First-principles data

[B2GP-PLYP-D3(BJ)//ωB97X-D3(BJ)] electron-induced cleavage of a free Ir(SiH3)(CO) molecule into neutral Ir(CO), the SiH3⁺ fragment ion and 2 outgoing electrons (remark: not checked against measurements; includes a large, rough spin-orbit shift): thermochemical reaction threshold ΔE(0 K) = 11.04 eV
[RPBE//r2SCAN+rVV10] clean Mo(110) surface after uptake of 4.8 H atoms/nm², reaction H(g) → H(surface), lateral cell area of 0.84 nm² (remark: r2SCAN+rVV10 missed its lab check): avg. reaction energy, zero to current coverage = -2.88 eV
[optB88-vdW//rev-vdW-DF2] NH2N adsorbed on the Hf/N termination of HfN(100) (remark: the same calculation in rev-vdW-DF2 missed its lab check): formation energy with NH3(g) and H2(g) as reference states = 0.86 eV
[PBE0-D3(BJ)//ωB97X-D3(BJ)] gaseous CF3CH=CHF, name: (E)-1,3,3,3-tetrafluoropropene: vertical IP = 11.08 eV, adiabatic ionization energy (AIE) = 10.61 eV
[r2SCAN+rVV10] wurtzite Ga0.75Sc0.25N with Gd on 16.7% of the cation sites, stress-free, one quasi-random Ga28Sc12Gd8N48 cell, single domain (remark: this method missed its lab check): piezoelectric strain constant d33 = 20.8 pm/V, piezoelectric strain constant d31 = -8.3 pm/V, piezoelectric strain constant d15 = -4.4 pm/V, d33,f (clamped film, along c) = 10.72 pm/V
[HSE06 on r2SCAN+rVV10 geometries] Ti:Hf0.5Zr0.5O2 in the non-polar Pbcn phase, 6.25% Ti on cation sites, Hf15Zr15Ti2O64 SQS supercell, one configuration, matched to the polar phase's (001) plane at -2% biaxial strain, own lowest-energy orientation (remark: not checked against measurements): computed band gap (counting any defect levels) = 5.3 eV
[r2SCAN meta-GGA] non-crystalline Ga2O3, O atom (neighbours Ga at 1.86 Å (which has 5 O), Ga at 1.87 Å (4 O), Ga at 1.90 Å (4 O); 2.38 Å from the defect) at an O vacancy holding one H (charge +1; as H on metal; the missing O was bonded to 4 Ga; nearest metals Ga at 1.8 Å, Ga at 2.1 Å, Ga at 2.2 Å, Ga at 2.3 Å and Ga at 3.4 Å) (remark: such values missed their lab check; a learned potential made the glass): ¹⁷O quadrupole coupling C_Q (eQV_zz/h) = 7.37 MHz, η (EFG) = 0.13
[TASK] regular Si-Si bond with added 2 H near the interface of SiO2 on Si(001) (model 2), Si side of interface 1, d = 1.9 Å (remark: one site in one model; a metastable level in HSE06; the same calculation in HSE06 missed its lab check): ε(+2/+1) − E_VBM, Si = 0.08 eV
[HSE06 (relaxed in HSE06)] interstitial oxygen in amorphous indium gallium zinc oxide (In:Ga:Zn = 10:1:1), at a site where it rests at charge 0 as a peroxide ion, with O bonded to In at 2.24 Å, Ga at 2.26 Å, In at 2.27 Å, and O bonded to In at 2.14 Å, In at 2.29 Å, Fermi level at the conduction band minimum, against ½O2 (remark: a learned potential made the glass; not checked against measurements, and a related check on crystals missed; one site in one model): formation energy in charge state 0 = 0.97 eV, formation energy in charge state -1 = 0.79 eV, formation energy in charge state -2 = -0.05 eV
[PBEsol + Boltzmann transport with a constant mean free path] Mg2Pb (Pnma), r2SCAN structure, axes b < a < c (remark: not checked against measurements): orbital magnetoresistance with the field perpendicular to the current (three-axis average, field × mean free path = 100 T nm) = 3.6 %, orbital magnetoresistance with the field perpendicular to the current (three-axis average, field × mean free path = 1000 T nm) = 73 %, longitudinal Lorentz-force magnetoresistance Δρ/ρ_0 (three-axis mean, B × mean free path = 100 T nm) = 1.5 %, longitudinal Lorentz-force magnetoresistance Δρ/ρ_0 (three-axis mean, B × mean free path = 1000 T nm) = 14 %
[r2SCAN with semicore states] amorphous multicomponent oxide with In, Ga and Zn cations in a mole ratio of 1:3:6, 7 In atoms, undefected host, quenched structure no. 4 (remark: such values missed their lab check, which had only other elements; a learned potential made the glass): avg. ¹¹⁵In QCC magnitude (C_Q, all sites) = 286 MHz, mean absolute value of C_Q (e²qQ/h) for ¹¹⁵In in the 3 InO5 polyhedra = 284 MHz, mean absolute value of C_Q (e²qQ/h) for ¹¹⁵In in the 4 InO6 polyhedra = 287 MHz
[ωB97X-D3(BJ)] transition state for the gas-phase protolysis reaction TaF5 + CH3OH → Ta(CH3O)F4 + HF, singlet PES: d(H–F) of the forming bond = 1.05 Å, H–F Mayer bond order (forming bond) = 0.65
[transition-state theory on optB88-vdW//r2SCAN+rVV10] a-Si3N4 slab terminated by NH2 (4.3 nm⁻²) and NH (4.3 nm⁻²), reaction SiMe3(NHSiMe3) → hmds* + H* (by N-H scission, opening one of the surface's Si-N bonds; SiMe3(NHSiMe3) = hexamethyldisilazane), surface cell area 1.16 nm², p = 10 Pa (remark: r2SCAN+rVV10 missed its lab check on sticking probabilities; its edge-sharing tetrahedra may be unusually reactive; one patch of a glass that a learned potential made; the product can fall back, so it assumes a further step that takes 1 s; the saddle covers only part of the step; the slab has a lower form; with estimated vibrations): log10 of the site-normalized net reaction rate in s⁻¹ at 150 °C, with competing channels neglected = -16.8, log10 of the site-normalized net reaction rate in s⁻¹ at 250 °C, with competing channels neglected = -15.8, log10 of the site-normalized net reaction rate in s⁻¹ at 350 °C, with competing channels neglected = -16.0, log10 of the site-normalized net reaction rate in s⁻¹ at 450 °C, with competing channels neglected = -16.2
[r2SCAN meta-GGA] amorphous multicomponent oxide with In, Ga and Zn cations in a mole ratio of 1:3:2, Zn atom (bonded to 4 O at 1.90 to 2.07 Å), undefected host, quenched structure no. 2 (remark: such values missed their lab check; a learned potential made the glass): ⁶⁷Zn quadrupole coupling C_Q (eQV_zz/h) = -21.8 MHz, η (EFG) = 0.20
[HSE06 hybrid DFT] alpha-Al2O3, Co atom occupying an Al lattice site: nearest-neighbour Co–O distance, charge state +1 = 1.85 Å, magnitude of the Co displacement from its lattice site for defect charge +1 = 0.09 Å, nearest-neighbour Co–O distance, charge state 0 = 1.91 Å, magnitude of the Co displacement from its lattice site for defect charge 0 = 0.09 Å, nearest-neighbour Co–O distance, charge state -2 = 2.03 Å, magnitude of the Co displacement from its lattice site for defect charge -2 = 0.06 Å
[HSE06 hybrid DFT] diamond cubic Si (Fd-3m, #227), substitutional Re impurity, charge 0, spin 1/2, about D2d symmetry, nucleus: Si with 4 Si at 2.35 to 2.36 Å, 4.52 Å from the atom with the most spin, mean of 4 alike (remark: a mean over unlike nuclei or directions; the isotropic part lacks core polarization): weakest principal silicon-29 hyperfine coupling = 0.72 MHz, middle principal silicon-29 HFC value by magnitude = 1.07 MHz, largest-magnitude principal value of the ²⁹Si hyperfine tensor = 1.27 MHz